Simulation summary

When an atomically thin sheet of Sb<sub>2</sub>Se<sub>3</sub> (diantimony triselenide) is calculated with DFT (PBEsol), the calculated band-gap energy is 0.71 eV.
When the (11-20) Li<sub>2</sub>ZrMoO<sub>6</sub> surface (R-3) (7.6-Å-thick slab) is calculated with HSE06@PBE, the ionization energy is 7.90 eV.
When the (10-10) NaBaBi surface (P-62m) (7.4-Å-thick slab) is calculated with PET-OMat-S+D3(BJ) (machine-learned potential), the γ<sub>surf</sub> is 0.61 J m-2.
When a neutral vacancy on the O sublattice (VO) (site 1 of 2) in CuCrOS (Pm) (simulation box of 32 atoms) is calculated with DFT (PBEsol), the average displacement of first-nearest-neighbor atoms away from the defect site is -0.146 Å and the greatest distance moved by any host atom is 0.988 Å.
When the (100) face of MgGeO<sub>3</sub> (magnesium metagermanate) (C2/m) (10.7-Å-thick slab) is calculated with MACE-MPA-0+D3(BJ) (machine-learned potential), the γ<sub>surf</sub> is 1.12 J m-2.
We ran DFT (PBE) on RuSeTe (Pmn2<sub>1</sub>) and found that its calculated direct band gap is 0.836 eV.
When the (10-10) surface of hcp Ru (P63/mmc) (9.4 Å film) is calculated with DFT (PBE), the γ<sub>surf</sub> is 3.02 J m-2.
When the (010) HfTiSi<sub>2</sub> surface (Pmc2<sub>1</sub>) (10.2-Å-thick slab) is calculated with DFT (PBEsol), the work function Φ is 3.99 eV.